With r²SCAN, we obtain for FeAg2CuO4 (P2/m) (remark: doubtful) a density of states within about 0.2 eV of the Fermi level of 0.147 states/eV per atom, a spin polarisation near the Fermi level of -26.00 % and a largest spin moment on one atom of 1.810 μB.

Calculations on WPt₂S₄Se₂ (P3m1, #156) with MS-PBEl yield a density of states within about 0.2 eV of the Fermi level of 0.116 states/eV per atom.

Calculations on Hf₆InGaN (F4̄3m, #216) with MVS yield a density of states within about 0.2 eV of the Fermi level of 0.800 states/eV per atom.

Calculations on BaRuPF (P4/nmm, #129) with revTPSS yield a density of states within about 0.2 eV of the Fermi level of 0.278 states/eV per atom.

Calculations on Cr₂Zn₂CoNi (Amm2, #38) with vdW-DF2 yield a density of states within about 0.2 eV of the Fermi level of 0.645 states/eV per atom.

With mBEEF, we obtain for Hf₂NbMo₃ (R3̄m, #166) a density of states within about 0.2 eV of the Fermi level of 0.594 states/eV per atom.

Calculations on NbMo₃Co₃ (P6̄m2, #187) (-0.75% axial strain in the [112̄0] direction) with GGA-PBEsol yield a density of states within about 0.2 eV of the Fermi level of 0.972 states/eV per atom, an energy relative to the unstrained cell of 0.730 meV/atom and a uniaxial stress, positive in tension of -2.566 GPa.

Calculations on Ni₃AuSn₂ (P6/mmm, #191) with EV93 (remark: doubtful) yield a density of states within about 0.2 eV of the Fermi level of 0.613 states/eV per atom.

With HSE06, we obtain for LaTiO₃ (Imma, #74) a density of states within about 0.2 eV of the Fermi level of 0.358 states/eV per atom.

With LDA, we obtain for NbAl5 (R32) a density of states within about 0.2 eV of the Fermi level of 0.240 states/eV per atom.

With AM05, we obtain for Ir₂Si (Fm3̄m, #225) a density of states within about 0.2 eV of the Fermi level of 0.841 states/eV per atom and a mean Fermi velocity of 6.418 10⁵ m/s.

With MN15-L, we obtain for Ta₃W₂Mo₃ (Pmmm, #47) ((001) plane strained biaxially by +2%) a density of states within about 0.2 eV of the Fermi level of 0.512 states/eV per atom.

With GGA-PBEsol, we obtain for TiMnIrNi (P42/mmc) (remark: doubtful: it relaxed to a cell whose proportions differ from the given one's by over 8%) a density of states within about 0.2 eV of the Fermi level of 0.834 states/eV per atom, a spin polarisation near the Fermi level of -19.41 %, a shear modulus (Hill average) of 104.1 GPa, a Young's modulus (Hill average) of 268.6 GPa, an elastic constant C11 of 283.3 GPa and an elastic constant C12 of 141.5 GPa.

Calculations on face-centered cubic Ti with r²SCAN yield a density of states within about 0.2 eV of the Fermi level of 1.563 states/eV per atom, a mean Fermi velocity of 3.499 10⁵ m/s, a shear modulus (Hill average) of 39.30 GPa, a Young's modulus (Hill average) of 105.5 GPa, a Poisson's ratio (Hill average) of 0.342 and a longitudinal speed of sound in a polycrystal of 5.985 km/s. Experimentally, Ti (P63/mmc) has a Poisson's ratio of 0.34 (>99% purity) and a longitudinal speed of sound of 6070 m/s (298 K). Experimentally, Ti (hcp, P63/mmc) has a Young's modulus of 110 GPa. Experimentally, Ti (phase not stated) has a shear modulus of 44 GPa (listed as C44 of isotropic polycrystal).

Calculations on inverse perovskite Sc₃InN ((111) plane strained biaxially by +2.4%) with LAK yield a density of states within about 0.2 eV of the Fermi level of 0.511 states/eV per atom.

With MN12-L, we obtain for Cr₄NiGaC₂ (P6̄m2, #187) (+1.5% axial strain in the [112̄0] direction) a density of states within about 0.2 eV of the Fermi level of 0.871 states/eV per atom.

With BEEF-vdW, we obtain for AgSnBi (I4mm, #107) a density of states within about 0.2 eV of the Fermi level of 0.463 states/eV per atom.

Calculations on Ti2Al2C3 (C2/m) with LDA yield a density of states within about 0.2 eV of the Fermi level of 0.412 states/eV per atom.

Calculations on YZrFeGe2 (C2/m) with WC yield a density of states within about 0.2 eV of the Fermi level of 0.704 states/eV per atom.

Calculations on TiNbV₂N₄ (P4/mmm, #123) ((110) plane strained biaxially by -1%) with r²SCAN yield a density of states within about 0.2 eV of the Fermi level of 0.696 states/eV per atom, an energy relative to the unstrained cell of 4.300 meV/atom and a mean in-plane stress, positive in tension of -7.476 GPa.

With v2-sregTM, we obtain for Cr₃Rh₄ (I4/mmm, #139) ((001) plane strained biaxially by +3%) a density of states within about 0.2 eV of the Fermi level of 1.186 states/eV per atom.

Calculations on Pt₂Si₃ (P6₃/mmc, #194) with MS1 yield a density of states within about 0.2 eV of the Fermi level of 0.272 states/eV per atom.

Calculations on NbPt₂Se₄Te₂ (Cm, #8) (uniaxial ε_[010] = +1%, ε_⊥ = 0) with EV93 yield a density of states within about 0.2 eV of the Fermi level of 0.476 states/eV per atom.

With r²SCAN, we obtain for Nb4Al3 (P6/mmm) a density of states within about 0.2 eV of the Fermi level of 0.847 states/eV per atom.

Calculations on BaSr2Zn4 (Immm) with r²SCAN yield a density of states within about 0.2 eV of the Fermi level of 0.832 states/eV per atom.

With mBEEF, we obtain for LuPd2Sb (Fm-3m) a density of states within about 0.2 eV of the Fermi level of 0.263 states/eV per atom and a mean Fermi velocity of 6.029 10⁵ m/s.

Calculations on W₂TaSe₆ (Cm, #8) with r2SCAN+D3(BJ) yield a density of states within about 0.2 eV of the Fermi level of 0.359 states/eV per atom.

With HSE06, we obtain for RhPt₂Cu₄Ni (I4/mmm, #139) ((001) plane strained biaxially by -1%) a density of states within about 0.2 eV of the Fermi level of 0.610 states/eV per atom, an energy relative to the unstrained cell of 1.335 meV/atom and a mean in-plane stress, positive in tension of -1.627 GPa.

Calculations on Mn2Rh4NiPd (Cmmm) (on the lattice of Ti2Rh4NiPd) with GGA-PBEsol yield a density of states within about 0.2 eV of the Fermi level of 1.247 states/eV per atom, a spin polarisation near the Fermi level of 32.01 % and a largest spin moment on one atom of 3.127 μB.

Calculations on Fe₂Sb₃ (R3̄c, #167) ((0001) plane strained biaxially by +1.5%) with BLYP yield a density of states within about 0.2 eV of the Fermi level of 0.757 states/eV per atom, a spin polarisation near the Fermi level of -24.49 % and a largest spin moment on one atom of 0.698 μB.

With optB86b-vdW, we obtain for 1T-Nb₂CS₂ (1 GPa) a density of states within about 0.2 eV of the Fermi level of 0.294 states/eV per atom.

With HSE06, we obtain for MoCo₃Si₅ (P3m1, #156) a density of states within about 0.2 eV of the Fermi level of 0.157 states/eV per atom.